Calculated properties

Compound & Space group & System & Theory & Shortest interatomic distance to Sb at the core [Å] & Löwdin charge on Sb at the dislocation core [e] & Core-centre distance of the minimum-energy site [Å] & Voronoi excess volume of its most favourable core site before segregation [%] \\
\hline
Ir & Fm-3m, no. 225 & Sb_Ir at the 1/2⟨110⟩ edge dislocation, 1/2⟨110⟩(111) slip system, dislocation line along ⟨112⟩, one defect every 9.4 Å along the dislocation & DFT (PBEsol) & 2.56 & 0.12 & 2.2 & 6.9 \\